compound & symmetry & system & theory & volume [Å^3/atom] \\
\hline
Al$_4$NSb$_3$ & I-42m, tetragonal & uniaxial strain ∥ [110]: +1.5% & DFT (r2SCAN) & 23.1 \\
BaSnSeTe & Pmm2, orthorhombic & - & DFT (r2SCAN) & 37.7 \\
ZrVW$_2$ & P4/mmm, tetragonal & - & LAK & 17.2 \\
Zr$_3$TiFe$_2$Al$_6$ & R3m, rhombohedral & - & PET-OMat-S (machine-learned potential) & 16.5 \\